DFT results

Formula & Space group & System & Theory & Remark & Result \\
\hline
3C-SiC & F-43m & O on C's site, charge +1, 1 unpaired electron, no free-carrier scattering, 1e20 defects/cm³ & PBEsol (partly with r2SCAN force constants) + T-matrix and Boltzmann transport & the same calculation in r2SCAN missed its lab check on dopants that give free carriers; the defect's scattering is probably a little low; leaves out scattering by the defect's spin or reorientation & κ$_{ph}$ at room temperature for a 20 nm phonon-boundary scattering length 32.2 W/(m·K); κ$_{ph}$ at room temperature for a 100 nm phonon-boundary scattering length 76.6 W/(m·K); κ$_{ph}$ at room temperature for a 1000 nm phonon-boundary scattering length 137 W/(m·K) \\
indium gallium zinc oxide & R3m & As$_\text{Zn}$, ordered approximant, net defect charge +3 e, 1×10²⁶ defects/m³, e-ph scattering omitted & r2SCAN + T-matrix and Boltzmann transport & this method missed its lab check on dopants that give free carriers; the defect's scattering is probably a little low; the real, disordered material conducts heat much less well & 300 K lattice thermal conductivity k$_{⊥c}$ 18.4 W/(m·K); c-axis lattice thermal conductivity κ$_{L}$ at room temperature 13.6 W/(m·K) \\
wurtzite aluminum nitride & P6$_{3}$mc & Mn$_\text{Al}$, defect charge -1, spin moment 5 μ$_{B}$, concentration 1·10²⁰ cm⁻³, neglecting scattering by free electrons and holes & HSE06 (partly with r2SCAN force constants) + T-matrix and Boltzmann transport & the same calculation in r2SCAN missed its lab check on dopants that give free carriers; the defect's scattering is probably a little low; leaves out scattering by the defect's spin or reorientation & 300 K lattice thermal conductivity k$_{⊥c}$ 173 W/(m·K); c-axis lattice thermal conductivity κ$_{L}$ at room temperature 167 W/(m·K) \\
cubic diamond (carbon) & - & Cu$_\text{C}$, defect charge -1, spin moment 2 μ$_{B}$, concentration 1·10²⁰ cm⁻³, neglecting scattering by free electrons and holes & PBEsol (partly with r2SCAN force constants) + T-matrix and Boltzmann transport & the same calculation in r2SCAN missed its lab check on dopants that give free carriers; leaves out scattering by the defect's spin or reorientation; rough, as its spin state depends on the k-points & κ$_{L}$ (300 K, defect mass perturbation only) 643 W/(m·K); phonon thermal conductivity at room temperature with defect-induced force-constant changes but no mass difference 470 W/(m·K) \\
c-indium oxide & - & Sr$_\text{In}$, indium site of S$_{6}$ point symmetry, charge q = -1, scattering from mobile carriers omitted & r2SCAN + T-matrix and Boltzmann transport & this method missed its lab check on dopants that give free carriers; the defect's scattering is probably a little low & k$_{L}$ (300 K, defect conc. 1e17 cm⁻³) 13.4 W/(m·K); κ$_{lat}$(300 K) at a defect concentration of 1×10¹⁸ cm⁻³ 13.4 W/(m·K); lattice thermal conductivity (LTC) with 1 × 10^19 defects/cm^3 at room temperature 13.2 W/(m·K); k$_{ph}$ (300 K, defect conc. 1e20 cm⁻³) 12.1 W/(m·K); phonon heat conductivity for 1 × 10²¹ defects per cubic centimeter at room temperature 8.95 W/(m·K) \\
α-alumina & - & Si$_\text{Al}$, charge state +1, free-carrier scattering neglected, defect concentration 1 × 10²⁰ cm⁻³, directionally averaged & r2SCAN + T-matrix and Boltzmann transport & this method missed its lab check on dopants that give free carriers; the defect's scattering is probably a little low & phonon thermal conductivity at room temperature with defect-induced force-constant changes but no mass difference 38.1 W/(m·K) \\
monoclinic gallium oxide & - & N$_\text{O}$, threefold-coordinated O site with two tetrahedral Ga neighbors, +1 charge state, N displaced off-site, free-carrier scattering neglected, defect concentration 1×10²⁰ cm⁻³, directionally averaged & PBEsol (partly with r2SCAN force constants) + T-matrix and Boltzmann transport & the same calculation in r2SCAN missed its lab check on dopants that give free carriers; the defect's scattering is probably a little low & phonon thermal conductivity at room temperature with defect-induced force-constant changes but no mass difference 15.2 W/(m·K) \\
cubic gallium arsenide & - & O$_\text{As}$, [defect] = 1×10²⁰ cm⁻³, q = +1, ignoring scattering from mobile carriers & r2SCAN + T-matrix and Boltzmann transport & this method missed its lab check on dopants that give free carriers; the defect's scattering is probably a little low & phonon thermal conductivity at room temperature with defect-induced force-constant changes but no mass difference 20.5 W/(m·K) \\